crystal & case & theory & remark & gas-phase electronic part of the Gibbs energy barrier at 25 °C [kJ/mol] & continuum solvation part of the Gibbs energy barrier at 25 °C [kJ/mol] & zero-point part of the Gibbs energy barrier at 25 °C [kJ/mol] & thermal enthalpy part of the Gibbs energy barrier at 25 °C [kJ/mol] & entropic (-TΔS) part of the Gibbs energy barrier at 25 °C [kJ/mol] \\
\hline
hydrolytic cleavage of the silicon–oxygen bond of the SiO$_{2}$ model compound SiF$_{3}$-OSi(OH)$_{3}$ by H$_{3}$O⁺ in aqueous acid & 4 additional explicit water molecules, 1 M etchant, associative mechanism & ωB97M-V/SMD//B3LYP-D4 & this method missed its lab check; probably too high, as the hydronium must stay beside the bond & 45.0 & -65.5 & 8.4 & -7.4 & 70.4 \\
hydrolytic Si–O bond scission by water alone in aqueous SiF$_{3}$-OHf(OH)$_{3}$ (a molecular model of hafnium silicate) & neat H₂O, associative path, 3 added explicit H₂O & ωB97M-V/SMD//B3LYP-D4 & this method missed its lab check; the metal has fewer neighbors than in many solids, so may react far more easily than its film; the metal may hold too few waters; forms with a further bridge, which can be much lower, were left out & 30.6 & 12.6 & -1.4 & -2.9 & 6.2 \\